DFT results

Cu₁₂Cd₆ThGe₅Te₂₄ (C2)
functional: HSEsol
net magnetic moment μ: 0.0 μB per atom

Be₈Ge₈BiP₁₅ (P1)
functional: r2SCAN
net magnetic moment μ: 0.0 μB per atom

Hf9Al8B12 (P-3m1)
functional: r2SCAN
net magnetic moment μ: 0.0 μB per atom

La₃Bi₅O₁₂ (I2₁3)
functional: r²SCAN+U
net magnetic moment μ: 0.0 μB per atom

KBa₄LaIn₄O₁₂ (Cmmm)
functional: HSE06
net magnetic moment μ: 0.0 μB per atom

ordered NiTe₁.₅Se₀.₅ (P6₃mc)
functional: r²SCAN+rVV10
net magnetic moment μ: 0.0 μB per atom

cubic spinel CdCr₂O₄
functional: r2SCAN
net magnetic moment μ: 0.0 μB per atom

Y₆Ni₃Rh₃Bi₄Sb₂ (Pmm2)
functional: r2SCAN
net magnetic moment μ: 0.0 μB per atom

MgBe7Si8N16 (P1)
functional: HSE06
net magnetic moment μ: 0.0 μB per atom

AgAuTeS₃ (P2₁/m)
functional: r2SCAN
net magnetic moment μ: 0.0 μB per atom

Cs₂ScHfO₃N (P2₁/m)
functional: r²SCAN+rVV10
net magnetic moment μ: 0.0 μB per atom

Sc₃C₂Br (P3̄m1)
functional: r2SCAN
net magnetic moment μ: 0.0 μB per atom

Sc6Ta3C8 (P-31m)
functional: r2SCAN
remark: the magnetic order is undecided
net magnetic moment μ: 0.1 μB per atom

NaSr₄SiS₄ (C2)
functional: r2SCAN
net magnetic moment μ: 0.0 μB per atom

ThMgSbN (R3̄m)
functional: r2SCAN
net magnetic moment μ: 0.0 μB per atom

Ga3AlN4 (Amm2)
functional: HSE06
net magnetic moment μ: 0.0 μB per atom

Li₂WO₄·H₂O (P2₁)
functional: r2SCAN
net magnetic moment μ: 0.0 μB per atom

CuP (Pbca)
functional: r2SCAN
net magnetic moment μ: 0.0 μB per atom

Gd₂ZrO₅ (Cmcm)
functional: r2SCAN
net magnetic moment μ: 0.0 μB per atom

Na₅Mo₂O₈(OH)·H₂O (P2₁/m)
functional: HSE06
net magnetic moment μ: 0.0 μB per atom

Nb₁₈Sb₁₁Te₃₁ (P3m1)
functional: r²SCAN+rVV10
net magnetic moment μ: 0.0 μB per atom

Zr₈O₇NS₈ (P4̄m2)
functional: r2SCAN
net magnetic moment μ: 0.0 μB per atom

Ag₃₀Cu₄Te₃I₃₂ (P2)
functional: r²SCAN+rVV10
remark: the magnetic order is undecided
net magnetic moment μ: 0.0 μB per atom

Ca₂As₂O₅ (Pnma)
functional: r2SCAN
net magnetic moment μ: 0.0 μB per atom

Ba₄Hf₂C₂O₇ (P4/mmm)
functional: r2SCAN
net magnetic moment μ: 0.0 μB per atom

ordered Sc₀.₅Al₀.₅N (R3̄m)
functional: r2SCAN
net magnetic moment μ: 0.0 μB per atom

KYHfTiO₆ (P2₁/c)
functional: r²SCAN+rVV10
net magnetic moment μ: 0.0 μB per atom

NaY₂TiO₅Cl (P4/nmm)
functional: r²SCAN+rVV10
net magnetic moment μ: 0.0 μB per atom

Co₃CuGa₄ (R3)
functional: r²SCAN+rVV10
net magnetic moment μ: 0.3 μB per atom

ScPd₄In₃ (Im3̄m)
functional: r2SCAN
net magnetic moment μ: 0.0 μB per atom

Fe₂Pd₅Pt₂ (C2/m)
functional: r2SCAN
net magnetic moment μ: 1.0 μB per atom

Ta₂Sb (P4/nmm)
functional: r2SCAN
net magnetic moment μ: 0.0 μB per atom